{"compound": "Ir", "space_group": "C2/m", "system": "neutral N interstitial, 27-atom cell, from the pure elements", "method": "optB88-vdW", "remark": "doubtful: it includes the strain energy of another functional's geometry", "E_f [eV]": 3.3}
{"compound": "Hf3GaN2", "space_group": "P6_3/mmc", "system": "neutral interstitial C atom, relative to the pure elements, supercell of 48 atoms", "method": "GGA-PBEsol", "E_f [eV]": 2.0}
{"compound": "ZrPtS3Te", "space_group": "P3m1", "system": "neutral S-on-Te antisite defect, relative to the pure elements, supercell of 24 atoms", "method": "r²SCAN", "remark": "doubtful: it includes the strain energy of another functional's geometry", "E_f [eV]": -0.4}
{"compound": "NaHF2", "space_group": "Pnnm", "system": "neutral H-site vacancy, relative to the pure elements, supercell of 32 atoms", "method": "SevenNet-0 (machine-learned potential)", "E_f [eV]": 2.9}
{"compound": "NbRuGe", "space_group": "P-6m2", "system": "neutral Ru vacancy, 36-atom cell, from the pure elements", "method": "PET-MAD-S 1.6 (machine-learned potential)", "E_f [eV]": 2.0}
{"compound": "ScGaAlN3", "space_group": "P63mc", "system": "neutral Al vacancy, 36-atom cell, from the pure elements", "method": "GGA-PBEsol", "E_f [eV]": 7.6}
{"compound": "Pd2Ni2GeSi", "space_group": "P4mm", "system": "neutral Ge-on-Pd antisite (next to 4 Ge, 4 Ni, 4 Pd and 1 Si), 24-atom cell, from the pure elements", "method": "r²SCAN", "E_f [eV]": 3.0}
{"compound": "Co2HfCSi", "space_group": "Cmcm", "system": "neutral O interstitial, 30-atom cell, from the pure elements", "method": "GGA-PBEsol", "E_f [eV]": 0.5}
{"compound": "InGaAl4As6", "space_group": "P3m1", "system": "neutral As-on-In antisite defect, relative to the pure elements, supercell of 48 atoms", "method": "LDA", "remark": "doubtful: it includes the strain energy of another functional's geometry", "E_f [eV]": 1.4}
{"compound": "Ga4Al4As7Sb", "space_group": "Cm", "system": "neutral As vacancy (site 7 of 7), 32-atom cell, from the pure elements", "method": "r²SCAN", "E_f [eV]": 4.0}
{"compound": "Hg3SSeTe", "space_group": "Imm2", "system": "neutral Se-on-Te antisite defect, relative to the pure elements, supercell of 30 atoms", "method": "GGA-PBEsol", "E_f [eV]": -0.2}
{"compound": "Hf4PtGa3", "space_group": "Pmm2", "system": "neutral Ga-on-Pt antisite, 32-atom cell, from the pure elements", "method": "r²SCAN+SOC", "remark": "doubtful: it includes the strain energy of another functional's geometry", "E_f [eV]": 1.2}